compound & method & distance to the nearest Au atom (at its lowest site) [Å] & height above the clean surface's outermost atom (at its lowest site) [Å] & Bader charge (at its lowest site) [e] & magnitude of its Hirshfeld spin moment (at its lowest site) [μB] & energy in the hcp hollow less that in the fcc hollow [eV] \\
\hline
one adsorbed N atom on an Au(111) substrate & r²SCAN+rVV10 & 2.04 & 1.03 & -0.69 & 0.00 & 0.241 \\